ZrTe2 (R-3m) by vdW-DF-C09 => near-Fermi-level density of states (DOS, window half-width ≈ 0.2 eV) 0.321 states/eV per atom